Cl<sub>2</sub>IK<sub>3</sub>(11-20) [P-3m1], 9.2 Å film by HSE06 -> CBM depth below vacuum 1.39 eV
Li2ThBr6 [P-31m], sheet, 1 layer by rVV10 -> cleaving energy 0.23 J m-2
OsRuTa<sub>6</sub> [P4/mmm] by LAK -> atomic volume 17.6 A^3/atom
AlCa<sub>2</sub>Cu<sub>3</sub>Sn<sub>4</sub> [P-4m2] by r2SCAN -> density of states within about 0.4 eV of the Fermi energy 0.260 states/eV per atom
γ-InSe [R3m], Ni substituting for In (site 2 of 2), 1 in 14 by r²SCAN+rVV10 (remark: doubtful: the run may have ended in a false, metastable or unconverged electronic or spin state) -> substitution energy 2.13 eV
MgPd<sub>4</sub>Sn<sub>2</sub>Y [R-3m] by PBEsol -> density of states within about 0.2 eV of the Fermi energy 0.401 states/eV per atom, modulus of rigidity (Hill average) 34.64 GPa, Hill Young's modulus E<sub>H</sub> 94.89 GPa, second-order elastic constant C<sub>11</sub> 192.5 GPa, second-order elastic constant C<sub>12</sub> 99.64 GPa, second-order elastic constant C<sub>13</sub> 95.40 GPa
CaCu<sub>2</sub>O<sub>4</sub>Sb<sub>2</sub>Se<sub>2</sub> [I4/mmm], neutral Se self-interstitial (Se<sub>i</sub>), 44-atom cell, from the pure elements by r²SCAN+D3(BJ) -> formation energy 1.50 eV
α-MoB2 [P6/mmm] by r2SCAN (remark: doubtful: the k-mesh, or the interpolation on it, may be too coarse) -> cell length a 3.014 Å, cell length c 3.330 Å [experimental value: a = 3.05 Å (AlB2 (C32) type, boron-deficient, near 70 at.% B, X-ray diffraction)]
ScPtGe [Pnma] by HSE06 -> density of states within about 0.4 eV of the Fermi energy 0.309 states/eV per atom
Ge<sub>4</sub>Mo<sub>2</sub>Si<sub>2</sub>Ti [C2] by r2SCAN -> density 7.378 g/cm3, avg. NN distance r<sub>NN</sub> 2.587 Å, cell length a 4.816 Å, lattice parameter b 8.294 Å, cell length c 6.609 Å, β angle of the conventional unit cell 90.03 degrees
pyrite-type PbO2 [Pa-3], (001) surface, 5.4 Å film by PBEsol -> CBM depth below vacuum 6.91 eV
ordered InP<sub>0.4</sub>As<sub>0.6</sub> [C2], P-site N (NP), 1 in 6 by r2SCAN -> cell length a 13.31 Å, lattice parameter b 5.964 Å, cell length c 9.415 Å, ⟨d<sub>NN</sub>⟩ (dopant site, 4-fold coordination) 2.233 Å, relative variation of the volume per atom -3.270 %
CuMnRbTe<sub>2</sub> [F222] by PBEsol+DMFT -> calculated energy band gap 1.69 eV
CMo<sub>2</sub> [P-31m], Mo-site Ti (TiMo), 1 in 18 by TM -> density of states within about 0.4 eV of the Fermi energy 0.613 states/eV per atom
ordered Sn<sub>0.25</sub>Ge<sub>0.75</sub> [I-42d], Sn-site Sb (SbSn), 1 in 8 by vdW-DF-C09 (remark: doubtful: it includes the strain energy of another functional's geometry) -> substitution energy 0.54 eV
PuRu(110) [Pm-3m], 4.7 Å film by r2SCAN (remark: doubtful) -> magnetic moment 2.16 μ_B/atom
Cr<sub>4</sub>SbSe<sub>8</sub> [R-3m], Se-site Te (TeSe) (3-fold site), 1 in 16 by r2SCAN -> density of states within about 0.4 eV of the Fermi energy 0.331 states/eV per atom, spin polarization near the Fermi level 73.94 %, cell spin magnetic moment 22.21 μ_B, maximum site-projected spin moment 3.296 μ_B
Al<sub>4</sub>As<sub>3</sub>InSb<sub>2</sub>(010) [Cm], 4.2 Å film by HSE12 -> CBM depth below vacuum 3.40 eV
D022 Al<sub>3</sub>Ti, Ti-site Ta (TaTi), 1 in 9 by optB88-vdW -> density of states within about 0.4 eV of the Fermi energy 0.426 states/eV per atom
Hf<sub>3</sub>Si [I4/mmm] by HSE06 -> density of states within about 0.4 eV of the Fermi energy 0.510 states/eV per atom
TaNb3N4O4 [Cm] by mBJ -> electron band mass 1.56 m₀
Li<sub>2</sub>O<sub>4</sub>PbRb<sub>2</sub>(010) [C2/m], 3.4 Å film by r2SCAN -> ionization potential (IP) 3.97 eV
GaInO<sub>6</sub>W [P-42<sub>1</sub>m], neutral W-site vacancy (VW), 36-atom cell by HISS -> calculated largest energy gap near the Fermi level 3.794 eV, calculated HOMO-LUMO gap 3.794 eV, cell spin magnetic moment 6 μ_B, maximum site-projected spin moment 0.896 μ_B
CSb<sub>2</sub>Ta<sub>2</sub> [R-3m], 2D form, 3 layers by HISS -> density of states within about 0.2 eV of the Fermi energy 0.312 states/eV per atom
GaMg<sub>14</sub>Sn [P-6m2], neutral Mg-site vacancy (VMg) (next to 12 Mg), 32-atom cell by LDA -> density of states within about 0.4 eV of the Fermi energy 0.427 states/eV per atom
HfTi<sub>2</sub>Zn<sub>3</sub>(110) [P4/mmm], 8.9 Å film by r²SCAN+SOC (remark: doubtful: it includes the strain energy of another functional's geometry) -> specific surface energy 2.01 J m-2
Fe4Co3 [I4/mmm], (001) surface, 9.8 Å film by PBEsol -> density of states within about 0.2 eV of the Fermi energy 1.101 states/eV per atom, spin polarization near the Fermi level -72.58 %, maximum site-projected spin moment 2.953 μ_B
F<sub>4</sub>KMn(010) [P2<sub>1</sub>/c], 3.8 Å film by HSE06 -> maximum site-projected spin moment 3.406 μ_B
Zr4NiZn3 [P4/mmm], (110) surface, 9.2 Å film by PBEsol -> vacuum work function 4.03 eV
RhNiSi2 [P4mm], Co substituting for Ni, 25% Co by r2SCAN -> density of states within about 0.4 eV of the Fermi energy 0.500 states/eV per atom
Ba<sub>2</sub>O<sub>13</sub>Zr<sub>6</sub> [C2/m], neutral Ba on the Zr site (BaZr) (site 2 of 3), 42-atom cell by PBEsol -> density of states within about 0.4 eV of the Fermi energy 0.143 states/eV per atom
Ca<sub>3</sub>Pd<sub>2</sub>Sn<sub>3</sub>(010) [C2/m], 11.5 Å film by AM05 -> density of states within about 0.2 eV of the Fermi energy 0.573 states/eV per atom